Relaxed structures from a DFT study of Hf on N's site in free-standing monolayer h-BN

They can include metastable forms and reference structures, such as a clean host or a free molecule. Learned potentials proposed many of the starting structures, and made any amorphous part.

A slab (B81HfN80, charge +1), relaxed in HSE06:
162
Lattice="22.4557 0 0 -11.2278 19.4472 0 0 0 16" pbc="T T F"
B 4.997 8.65 6.835
N 2.493 10.089 6.845
N 4.991 10.087 6.815
N 7.488 10.082 6.834
B 3.742 10.808 6.827
B 6.24 10.803 6.819
N 3.739 12.247 6.836
N 6.235 12.242 6.821
B 4.987 12.963 6.833
B 7.482 12.956 6.846
N 2.506 5.788 6.948
N 4.994 5.766 6.948
B 3.756 6.502 6.907
B 6.245 6.487 6.913
B 8.74 6.483 6.936
N 1.248 7.933 6.904
N 3.747 7.933 6.851
N 6.242 7.924 6.856
N 8.738 7.921 6.895
B 7.491 8.643 6.857
B 9.986 8.64 6.914
B -0.002 8.651 6.938
B 2.497 8.653 6.859
N -0.004 10.088 6.921
N 9.984 10.08 6.897
B 1.244 10.81 6.882
B 8.736 10.799 6.861
B 11.231 10.798 6.94
N 1.242 12.249 6.894
N 8.734 12.241 6.865
B -0.006 12.969 6.942
B 2.49 12.968 6.873
B 9.98 12.956 6.922
N 2.489 14.408 6.899
N 4.984 14.404 6.857
N 7.478 14.396 6.866
B 1.241 15.129 6.947
B 3.736 15.126 6.893
B 6.23 15.118 6.874
B 8.722 15.105 6.921
N 3.737 16.567 6.935
N 6.229 16.561 6.92
B 12.473 0.002 7.033
B 14.967 0 7.033
N 12.479 1.442 7.046
B 11.23 2.162 7.045
N 8.734 3.603 7.032
N 11.233 3.601 7.03
B 7.491 4.326 7.017
B 9.986 4.323 7.01
B 12.483 4.32 7.038
N 7.489 5.763 6.951
N 9.986 5.761 6.974
N 12.483 5.759 7.022
B 1.253 6.501 6.96
B 11.235 6.48 6.983
B 13.73 6.478 7.04
N -1.248 7.926 7.002
N 11.234 7.92 6.959
N 13.729 7.918 7.022
B -2.497 8.646 7.021
B 12.481 8.638 6.983
B 14.975 8.638 7.036
N -4.99 10.08 7.04
N -2.498 10.085 7
N 12.479 10.08 6.975
N 14.973 10.08 7.029
B -6.238 10.801 7.041
B -3.746 10.805 7.024
B -1.252 10.808 6.962
B 13.725 10.799 7.01
N -3.748 12.247 7.035
N -1.254 12.248 6.971
N 11.229 12.241 6.958
N 13.722 12.243 7.034
B -2.501 12.968 7.015
B 12.474 12.957 7.022
N -2.504 14.41 7.04
N -0.007 14.41 6.967
N 9.979 14.4 6.96
B -1.254 15.13 7.016
N 8.716 16.544 6.962
N -1.256 16.571 7.042
N 1.241 16.569 6.979
B -0.006 17.29 7.021
B 2.489 17.288 6.974
B 4.982 17.284 6.953
B 7.471 17.272 6.975
N -0.005 18.731 7.041
N 2.493 18.729 7.012
N 4.987 18.726 7.017
B 7.481 0.006 7.133
B 9.977 0.004 7.067
N 7.477 1.446 7.117
N 9.978 1.444 7.061
N 14.982 1.44 7.073
B 6.236 2.171 7.141
B 8.733 2.165 7.069
B 13.73 2.16 7.061
B 16.231 2.157 7.121
N 6.237 3.606 7.078
N 13.733 3.599 7.066
N 16.235 3.595 7.135
B 4.999 4.333 7.059
B 14.98 4.318 7.092
B 2.517 4.37 7.091
N -2.478 5.744 7.148
N 0.001 5.78 7.057
N 14.981 5.756 7.079
N 17.479 5.751 7.132
B -3.732 6.473 7.114
B -1.248 6.493 7.066
B 16.227 6.476 7.089
N -3.736 7.913 7.064
N 16.225 7.915 7.062
B -4.986 8.638 7.054
N -6.242 12.245 7.059
B -4.995 12.966 7.064
B 14.967 12.963 7.069
N -7.495 14.41 7.118
N -4.999 14.41 7.096
N 12.471 14.403 7.084
B -6.245 15.127 7.132
B -3.75 15.129 7.083
B 11.222 15.112 7.068
B 13.714 15.122 7.144
N -3.754 16.573 7.111
B 9.949 17.244 7.099
B -2.502 17.291 7.085
N -2.504 18.733 7.098
N 7.471 18.717 7.07
B 6.228 19.442 7.079
B 4.985 0.007 7.23
N 17.49 1.435 7.157
N 4.973 1.451 7.235
B 18.738 2.15 7.243
N 3.743 3.613 7.17
N 18.74 3.586 7.238
N 1.268 3.686 7.228
B -2.473 4.305 7.238
B 17.48 4.314 7.167
B 0.014 4.363 7.207
N -8.75 16.576 7.237
N -6.251 16.573 7.178
N 11.218 16.56 7.177
B -7.493 17.288 7.23
B -4.998 17.291 7.156
N -5.003 18.735 7.178
N 9.917 18.667 7.232
B 8.704 19.414 7.215
B 2.488 0.005 7.331
N 20.014 1.417 7.338
B 3.747 2.187 7.301
N -1.2 3.567 7.334
B 12.455 17.271 7.304
N -7.499 18.735 7.272
B -1.2 2.134 7.428
N 2.459 1.449 7.491
N -10.005 18.755 7.492
B 1.273 2.372 7.718
B 11.058 19.321 7.72
Hf 0.943 0.898 9.185

A slab (B81HfN80, net moment 1 μB), relaxed in HSE06:
162
Lattice="22.4557 0 0 -11.2278 19.4472 0 0 0 16" pbc="T T F"
Hf 0.003 1.437 6.609
B 1.351 2.219 8.254
B 21.106 2.22 8.25
B 11.23 19.333 8.261
N 19.932 1.446 8.646
B 19.956 -0.002 8.727
N 2.525 1.446 8.654
N -1.266 3.623 8.651
N 1.266 3.623 8.652
B 0 4.326 8.732
N -9.97 18.7 8.656
N 9.971 18.701 8.65
B -8.727 19.445 8.737
B 3.751 2.161 8.91
B 18.705 2.161 8.902
B -2.499 4.328 8.906
B 2.499 4.328 8.907
B -9.976 17.28 8.91
B 9.977 17.28 8.903
N 7.489 18.729 8.948
B 17.469 0.001 9.049
N 3.748 3.604 8.964
N 18.707 3.605 8.96
N 0 5.757 8.956
N 8.732 16.564 9.047
N 11.228 16.56 8.962
B 7.488 17.289 9.047
N -7.489 18.729 8.964
B 4.987 0.001 9.065
N 4.992 1.441 9.062
N 17.463 1.441 9.05
B 4.989 4.321 9.12
B 17.467 4.321 9.118
N -2.496 5.763 9.058
N 2.496 5.763 9.055
B -1.246 6.478 9.058
B 1.246 6.478 9.056
B 11.228 15.128 9.117
N -8.732 16.565 9.062
N 6.241 16.569 9.147
B -7.488 17.289 9.065
B 7.482 0 9.228
B 14.974 0 9.213
N 7.483 1.441 9.237
N 14.972 1.441 9.225
B 6.236 2.16 9.169
B 16.22 2.16 9.159
N 6.236 3.601 9.192
N 16.219 3.601 9.187
N 4.989 5.761 9.187
N 17.466 5.761 9.191
B -3.741 6.481 9.167
B 3.741 6.481 9.161
N -3.741 7.921 9.236
N -1.247 7.918 9.162
N 1.247 7.918 9.158
N 3.742 7.921 9.225
B -2.493 8.64 9.225
B 0 8.64 9.187
B 2.493 8.64 9.215
N 0 10.081 9.242
N -7.486 14.407 9.239
N 7.486 14.407 9.217
N 9.981 14.407 9.183
N 12.475 14.407 9.191
B -8.733 15.128 9.169
B -6.24 15.129 9.231
B 6.24 15.129 9.207
B 8.733 15.127 9.154
N -6.241 16.569 9.171
N 3.745 16.567 9.232
B -4.993 17.288 9.197
B 4.993 17.288 9.176
N -4.994 18.728 9.17
N 4.994 18.728 9.151
B 9.979 0 9.296
B 12.477 0 9.29
N 9.979 1.44 9.311
N 12.476 1.44 9.307
B 8.731 2.16 9.29
B 11.228 2.16 9.326
B 13.725 2.16 9.284
N 8.731 3.601 9.313
N 11.228 3.601 9.349
N 13.725 3.601 9.309
B 7.483 4.32 9.275
B 9.979 4.321 9.348
B 12.477 4.321 9.348
B 14.973 4.32 9.273
N 7.484 5.761 9.305
N 14.972 5.761 9.308
B 6.235 6.481 9.27
B 16.221 6.48 9.276
N 6.236 7.922 9.304
N 16.22 7.922 9.315
B -4.988 8.642 9.293
B 4.989 8.642 9.279
B 7.484 8.643 9.341
N -4.989 10.083 9.316
N -2.494 10.081 9.27
N 2.494 10.081 9.257
N 4.989 10.083 9.297
N 7.485 10.084 9.339
B -6.237 10.804 9.333
B -3.742 10.803 9.3
B -1.247 10.802 9.268
B 1.247 10.802 9.261
B 3.742 10.803 9.282
B 6.237 10.804 9.313
B 8.732 10.806 9.339
N -6.238 12.246 9.318
N -3.743 12.244 9.306
N -1.248 12.243 9.289
N 1.248 12.243 9.28
N 3.743 12.244 9.285
N 6.238 12.246 9.294
N 8.733 12.246 9.3
N 11.228 12.247 9.304
N 13.722 12.247 9.315
B -7.486 12.967 9.294
B -4.991 12.966 9.302
B -2.495 12.965 9.297
B 0 12.964 9.287
B 2.495 12.965 9.281
B 4.991 12.966 9.278
B 7.486 12.967 9.274
B 9.981 12.968 9.267
B 12.475 12.968 9.275
N -4.992 14.407 9.276
N -2.496 14.406 9.293
N 0 14.405 9.291
N 2.496 14.406 9.276
N 4.992 14.407 9.25
B -3.744 15.127 9.275
B -1.248 15.126 9.292
B 1.248 15.126 9.283
B 3.744 15.127 9.253
N -3.745 16.567 9.253
N -1.248 16.567 9.289
N 1.248 16.567 9.281
B -2.497 17.287 9.272
B 0 17.287 9.29
B 2.497 17.287 9.258
N -2.498 18.727 9.271
N 0 18.727 9.297
N 2.497 18.727 9.258
N 9.98 5.761 9.37
N 12.476 5.761 9.371
B 8.731 6.481 9.352
B 11.228 6.482 9.382
B 13.725 6.481 9.355
N 8.732 7.923 9.366
N 11.228 7.923 9.391
N 13.724 7.923 9.373
B 9.98 8.644 9.379
B 12.476 8.644 9.383
B 14.972 8.643 9.352
N 9.98 10.085 9.365
N 12.476 10.085 9.371
N 14.971 10.084 9.355
B 11.228 10.806 9.352
B 13.723 10.806 9.352

A slab (B81HfN80, net moment 1 μB), relaxed in HSE06:
162
Lattice="22.4557 0 0 -11.2278 19.4472 0 0 0 16" pbc="T T F"
Hf 0.002 1.336 6.682
B 1.37 2.185 8.275
B 21.086 2.186 8.271
B 11.229 19.434 8.536
N 2.545 1.44 8.713
N 19.911 1.441 8.708
N -1.263 3.596 8.667
N 1.263 3.595 8.67
B 0 4.302 8.737
B 2.517 0.008 8.83
B 19.94 0.008 8.825
N -9.974 18.735 8.785
N 9.974 18.735 8.781
B 3.765 2.16 8.945
B 18.691 2.16 8.94
B 2.496 4.312 8.903
B 19.96 4.312 8.9
N 0 5.741 8.933
N 3.754 3.601 8.967
N 18.702 3.601 8.963
N -2.495 5.751 9.024
N 2.495 5.751 9.027
B -1.244 6.466 9.021
B 1.245 6.466 9.022
N 11.228 16.576 8.984
B -9.978 17.295 8.954
B 9.978 17.295 8.951
N -7.48 18.729 9.025
N 7.48 18.729 9.019
B 4.996 0.001 9.112
B 17.459 0.001 9.107
N 5.003 1.439 9.106
N 17.453 1.439 9.1
B 4.992 4.319 9.102
B 17.463 4.319 9.098
N 4.991 5.759 9.143
N 17.464 5.76 9.139
B 3.74 6.473 9.115
B 18.716 6.474 9.112
N -1.246 7.909 9.111
N 1.246 7.909 9.111
B 0 8.631 9.138
N 9.981 14.412 9.124
N 12.474 14.412 9.125
B -8.733 15.131 9.124
B 8.733 15.131 9.122
B 11.228 15.134 9.081
N -8.734 16.573 9.061
N 8.734 16.573 9.057
B -7.483 17.29 9.09
B 7.483 17.29 9.085
B 14.969 -0.002 9.25
N 14.966 1.439 9.249
B 6.244 2.16 9.187
B 16.211 2.16 9.182
N 6.241 3.6 9.181
N 16.215 3.6 9.177
B 7.486 4.321 9.238
B 14.97 4.321 9.235
N 7.486 5.762 9.238
N 14.97 5.762 9.236
B 6.237 6.48 9.204
B 16.219 6.48 9.201
N -3.741 7.915 9.163
N 3.741 7.915 9.165
N 6.237 7.921 9.219
N 16.218 7.921 9.217
B -4.988 8.638 9.202
B -2.492 8.633 9.16
B 2.492 8.632 9.162
B 4.988 8.638 9.204
B 7.484 8.643 9.239
B 14.971 8.643 9.237
N -4.989 10.08 9.221
N -2.494 10.075 9.204
N 0 10.074 9.194
N 2.494 10.075 9.205
N 4.989 10.08 9.222
N 7.485 10.084 9.233
N 9.981 10.086 9.237
N 12.475 10.086 9.236
N 14.97 10.084 9.233
B -6.237 10.802 9.228
B -3.741 10.798 9.224
B -1.247 10.795 9.217
B 1.247 10.795 9.217
B 3.741 10.798 9.225
B 6.237 10.802 9.228
B 8.733 10.806 9.226
B 11.228 10.807 9.223
B 13.723 10.806 9.226
N -6.238 12.244 9.225
N -3.742 12.24 9.243
N -1.247 12.237 9.25
N 1.247 12.237 9.25
N 3.742 12.24 9.242
N 6.238 12.244 9.224
N 8.734 12.248 9.202
N 11.228 12.249 9.19
N 13.722 12.248 9.202
B -7.485 12.967 9.203
B -4.99 12.962 9.236
B 4.99 12.962 9.235
B 7.485 12.967 9.202
B 9.981 12.97 9.174
B 12.475 12.97 9.175
N -7.487 14.409 9.178
N -4.991 14.404 9.235
N 4.991 14.404 9.233
N 7.487 14.409 9.176
B -6.238 15.127 9.198
B 6.238 15.127 9.195
N -6.238 16.568 9.175
N 6.238 16.568 9.17
B -4.989 17.285 9.214
B 4.989 17.286 9.21
N -4.988 18.725 9.203
N 4.988 18.725 9.198
B 7.487 -0.002 9.254
N 7.489 1.439 9.254
N 9.981 1.439 9.313
N 12.474 1.439 9.311
B 8.735 2.16 9.286
B 11.228 2.16 9.315
B 13.721 2.16 9.284
N 8.734 3.601 9.282
N 11.228 3.601 9.31
N 13.722 3.601 9.279
B 9.981 4.321 9.296
B 12.475 4.321 9.295
N 9.98 5.762 9.286
N 12.475 5.762 9.285
B 8.732 6.482 9.263
B 11.228 6.483 9.283
B 13.723 6.482 9.261
N 8.733 7.924 9.256
N 11.228 7.924 9.268
N 13.723 7.924 9.254
B 9.98 8.645 9.256
B 12.476 8.645 9.255
B -2.494 12.959 9.257
B 0 12.958 9.263
B 2.495 12.959 9.256
N -2.495 14.401 9.273
N 0 14.4 9.285
N 2.495 14.401 9.272
B -3.742 15.123 9.258
B -1.247 15.121 9.288
B 1.248 15.121 9.288
B 3.742 15.123 9.255
N -3.743 16.564 9.259
N -1.247 16.562 9.302
N 1.248 16.562 9.3
N 3.743 16.564 9.256
B -2.495 17.283 9.287
B 0 17.283 9.309
B 2.495 17.283 9.285
N -2.494 18.724 9.292
N 0 18.724 9.318
N 2.494 18.724 9.29
B -1.247 19.445 9.311
B 1.247 19.445 9.31

A slab (B81HfN80, charge -1), relaxed in HSE06:
162
Lattice="22.4557 0 0 -11.2278 19.4472 0 0 0 16" pbc="T T F"
Hf 0 1.426 6.624
B 1.295 2.183 8.331
B 21.161 2.182 8.331
B 11.227 19.394 8.346
N 2.506 1.441 8.784
N 19.95 1.441 8.784
N -1.254 3.608 8.766
N 1.254 3.608 8.766
B 0 4.309 8.846
N -9.977 18.719 8.794
N 9.977 18.718 8.796
B 2.486 0.005 8.876
B 19.97 0.005 8.878
B 3.726 2.152 8.995
B 18.73 2.152 8.995
N 3.743 3.601 9.021
N 18.713 3.601 9.017
B -2.48 4.31 8.974
B 2.48 4.311 8.977
N 0 5.757 9.045
N 11.228 16.567 9.035
B -9.982 17.306 9.002
B 9.982 17.306 9.005
B 17.478 4.314 9.145
N -2.492 5.759 9.109
N 2.492 5.759 9.115
B -1.243 6.472 9.119
B 1.243 6.472 9.122
N -8.734 16.571 9.144
N -7.49 18.73 9.088
N 7.49 18.73 9.093
B 4.978 0.001 9.167
B 17.478 0.001 9.171
N 4.985 1.44 9.15
N 17.471 1.44 9.151
B 6.226 2.157 9.227
B 16.23 2.157 9.226
N 6.234 3.6 9.224
N 16.222 3.6 9.22
B 4.978 4.314 9.151
N 4.987 5.76 9.205
N 17.469 5.76 9.196
B -3.734 6.474 9.183
B 3.734 6.474 9.192
N -3.74 7.92 9.239
N -1.246 7.92 9.205
N 1.246 7.92 9.21
B -2.491 8.637 9.244
B 0 8.637 9.232
N 9.981 14.409 9.215
N 12.475 14.409 9.21
B -8.736 15.138 9.209
B 8.736 15.138 9.218
B 11.228 15.14 9.155
N -6.24 16.569 9.25
N 8.735 16.571 9.151
B -7.492 17.296 9.161
B 7.492 17.296 9.168
B 7.478 0 9.305
B 14.978 0 9.309
N 7.481 1.44 9.297
N 14.975 1.44 9.298
B 8.727 2.159 9.33
B 13.729 2.159 9.33
N 8.73 3.6 9.327
N 13.726 3.6 9.324
B 7.477 4.317 9.284
B 9.978 4.319 9.344
B 12.478 4.319 9.342
B 14.979 4.318 9.279
N 7.482 5.761 9.294
N 9.979 5.761 9.341
N 12.477 5.761 9.338
N 14.973 5.761 9.285
B 6.23 6.478 9.266
B 8.729 6.48 9.323
B 11.228 6.481 9.34
B 13.727 6.48 9.316
B 16.226 6.478 9.256
N 3.74 7.92 9.25
N 6.235 7.922 9.294
N 8.731 7.923 9.327
N 11.228 7.923 9.335
N 13.724 7.923 9.318
N 16.22 7.922 9.281
B -4.985 8.64 9.273
B 2.491 8.637 9.253
B 4.985 8.639 9.287
B 7.482 8.642 9.316
B 9.979 8.644 9.33
B 12.477 8.644 9.325
B 14.974 8.642 9.304
N -4.989 10.083 9.296
N -2.494 10.082 9.286
N 0 10.082 9.284
N 2.494 10.082 9.296
N 4.989 10.083 9.312
N 7.484 10.084 9.321
N 9.98 10.085 9.32
N 12.476 10.085 9.315
N 14.972 10.084 9.308
B -6.236 10.805 9.304
B -3.741 10.802 9.301
B -1.247 10.801 9.3
B 1.247 10.801 9.305
B 3.741 10.802 9.315
B 6.236 10.805 9.32
B 8.732 10.807 9.315
B 11.228 10.808 9.307
B 13.724 10.807 9.305
N -6.237 12.246 9.306
N -3.742 12.245 9.32
N -1.247 12.244 9.329
N 1.247 12.244 9.335
N 3.742 12.245 9.334
N 6.238 12.246 9.322
N 8.733 12.247 9.299
N 11.228 12.247 9.279
N 13.723 12.247 9.288
B -7.486 12.971 9.287
B -4.99 12.967 9.314
B -2.495 12.965 9.332
B 0 12.964 9.342
B 2.495 12.965 9.342
B 4.991 12.967 9.329
B 7.486 12.971 9.301
B 9.981 12.974 9.266
B 12.475 12.974 9.261
N -7.486 14.409 9.265
N -4.991 14.407 9.313
N -2.495 14.406 9.346
N 4.991 14.407 9.327
N 7.487 14.409 9.277
B -6.241 15.132 9.278
B -3.745 15.128 9.33
B 3.745 15.128 9.341
B 6.241 15.132 9.291
N -3.744 16.567 9.327
N 3.744 16.567 9.337
N 6.24 16.57 9.26
B -4.996 17.29 9.28
B -2.498 17.287 9.349
B 4.996 17.29 9.289
N -4.994 18.728 9.262
N -2.497 18.727 9.348
N 4.995 18.728 9.268
B 9.978 -0.001 9.364
B 12.478 -0.001 9.365
N 9.979 1.44 9.36
N 12.477 1.44 9.361
B 11.228 2.159 9.362
N 11.228 3.6 9.357
N 0 14.405 9.361
N 2.496 14.406 9.355
B -1.248 15.126 9.359
B 1.248 15.126 9.364
N -1.248 16.566 9.368
N 1.248 16.566 9.372
B 0 17.287 9.374
B 2.498 17.287 9.355
N 0 18.727 9.376
N 2.498 18.727 9.352

A slab (B81HfN80, charge +2, net moment 1 μB), relaxed in rev-vdW-DF2:
162
Lattice="22.5838 0 0 -11.2919 19.5581 0 0 0 16" pbc="T T F"
Hf -0.513 1.771 7.007
B 11.29 19.393 8.087
N -10.039 18.781 8.35
N 10.031 18.77 8.412
N 2.453 1.446 8.546
B 1.266 2.242 8.529
B -8.795 19.53 8.476
N 20.154 1.449 8.628
N 11.292 16.621 8.631
B 10.034 17.311 8.61
B 12.55 17.327 8.568
N -7.551 18.831 8.598
B 8.799 19.5 8.578
N 4.991 1.449 8.679
N 17.596 1.45 8.692
B 3.754 2.177 8.66
B 6.265 2.173 8.745
B 16.313 2.176 8.742
B 18.818 2.186 8.688
N 3.751 3.622 8.739
N 1.247 3.652 8.749
N -8.785 16.639 8.68
N 8.782 16.633 8.744
N -6.283 16.658 8.743
B -7.532 17.368 8.667
B 7.531 17.357 8.746
N -5.036 18.836 8.726
N 7.55 18.829 8.688
B -6.283 19.554 8.669
B 6.28 19.551 8.722
B 7.521 -0.001 8.758
B 10.034 0 8.799
B 12.548 0 8.805
B 15.06 0 8.779
N 7.514 1.448 8.761
N 10.033 1.448 8.796
N 12.551 1.448 8.796
N 15.071 1.449 8.764
B 8.778 2.171 8.793
B 11.29 2.171 8.806
B 13.802 2.173 8.788
N 6.264 3.618 8.788
N 8.777 3.618 8.819
N 11.291 3.618 8.824
N 13.805 3.619 8.805
N 16.319 3.62 8.769
N 18.833 3.622 8.766
B 7.529 4.344 8.829
B 10.036 4.342 8.841
B 12.544 4.343 8.833
B 15.05 4.347 8.809
B 2.533 4.379 8.795
B 5.025 4.35 8.804
B 17.552 4.356 8.795
N 15.057 5.79 8.85
N -7.529 14.477 8.83
N 10.037 14.465 8.84
N 12.547 14.466 8.814
B -6.276 15.203 8.811
B 8.781 15.176 8.831
B 11.293 15.169 8.769
B 13.802 15.184 8.78
N -3.772 16.663 8.807
N -1.257 16.665 8.846
N 6.282 16.656 8.813
B -5.024 17.382 8.756
B -2.513 17.386 8.813
B 0 17.387 8.84
B 2.512 17.386 8.84
B 5.023 17.379 8.813
N -2.518 18.836 8.788
N 0 18.836 8.813
N 2.519 18.837 8.806
N 5.037 18.837 8.771
N -1.249 3.64 8.909
B 0.019 4.404 8.896
B 20.046 4.385 8.864
N -2.512 5.805 8.911
N 2.511 5.806 8.89
N 5.016 5.792 8.873
N 7.525 5.788 8.875
N 10.035 5.787 8.876
N 12.547 5.788 8.865
N 17.567 5.794 8.854
B 1.269 6.548 8.946
B 3.777 6.533 8.911
B 6.279 6.519 8.9
B 8.784 6.513 8.897
B 11.29 6.512 8.889
B 13.796 6.515 8.876
B 16.301 6.522 8.872
B 18.804 6.537 8.902
N -3.767 7.972 8.938
N 6.273 7.962 8.942
N 8.782 7.959 8.931
N 11.291 7.958 8.919
N 13.801 7.96 8.907
N 16.31 7.964 8.909
B 7.531 8.685 8.95
B 10.037 8.682 8.936
B 12.544 8.683 8.923
B 15.05 8.688 8.917
B 17.556 8.698 8.931
N -5.021 10.14 8.941
N 10.037 10.129 8.948
N 12.546 10.129 8.933
N 15.055 10.133 8.928
B 11.291 10.849 8.935
B 13.799 10.853 8.925
B 16.306 10.862 8.928
N -6.275 12.309 8.909
N -3.766 12.316 8.93
N 8.782 12.3 8.939
N 11.292 12.298 8.913
N 13.801 12.302 8.903
B -5.022 13.037 8.9
B -2.512 13.043 8.927
B 0 13.045 8.948
B 5.021 13.035 8.949
B 7.528 13.021 8.933
B 10.037 13.013 8.903
B 12.547 13.015 8.882
B 15.055 13.026 8.883
N -5.023 14.487 8.857
N -2.513 14.491 8.89
N 0 14.492 8.913
N 2.513 14.491 8.92
N 5.023 14.486 8.911
N 7.528 14.473 8.888
B -3.767 15.212 8.851
B -1.256 15.216 8.884
B 1.256 15.215 8.9
B 3.767 15.21 8.896
B 6.275 15.198 8.874
N 1.258 16.665 8.861
N 3.773 16.664 8.852
B -1.258 2.231 8.979
N 0.001 5.813 8.953
B -1.261 6.548 8.964
N -1.257 7.975 8.985
N 1.257 7.977 8.981
N 3.766 7.971 8.958
B -2.517 8.706 8.969
B 0.002 8.709 8.993
B 2.518 8.706 8.98
B 5.026 8.695 8.963
N -2.512 10.145 8.971
N 0 10.146 8.993
N 2.511 10.146 8.99
N 5.02 10.139 8.979
N 7.528 10.132 8.965
B -3.769 10.871 8.95
B -1.257 10.875 8.978
B 1.258 10.874 8.988
B 3.769 10.869 8.982
B 6.276 10.859 8.971
B 8.783 10.851 8.955
N -1.256 12.319 8.956
N 1.256 12.319 8.969
N 3.766 12.316 8.968
N 6.274 12.307 8.958
B 2.512 13.042 8.955
